First-principles data

Formula & Symmetry & System & Method & Remark & Lowest q = 0 optical phonon frequency ν_opt (minus sign if imaginary) [cm^-1] \\
\hline
TaV4Si3 & I4/mcm & - & PET-OMAD-S (machine-learned potential) & - & 102.2 \\
wurtzite GaN & - & - & GFN1-xTB (tight binding) & - & 97.12 \\
PtS2 & P-3m1 & uniaxially strained by -1% along [11-20] & MACE-MPA-0+D3(BJ) (machine-learned potential) & doubtful: it relaxed to a cell whose proportions differ from the given one's by over 8% & 277.3 \\
fluorite-type CoSi2 & Fm-3m & +3% uniaxial strain along [110], other dimensions held & MACE-MPA-0 (machine-learned potential) & - & 282.0 \\